First-principles data

At the GGA-PBEsol level, cubic LiAgO in F-43m shows a lowest q = 0 optical phonon frequency ν_opt (minus sign if imaginary) of 82.13 cm^-1.
According to GFN1-xTB (tight binding), trigonal ordered Sn0.4375Ge0.5625 in P3m1 has a lowest q = 0 optical phonon frequency ν_opt (minus sign if imaginary) of 17.72 cm^-1.
At the r²SCAN level, cubic TaRuNi4 in F-43m (remark: doubtful) shows a lowest q = 0 optical phonon frequency ν_opt (minus sign if imaginary) of 115.0 cm^-1.
According to HISS, NiAs-type NbS (+2% strain applied along the [1-100] axis) has a lowest q = 0 optical phonon frequency ν_opt (minus sign if imaginary) of 156.7 cm^-1.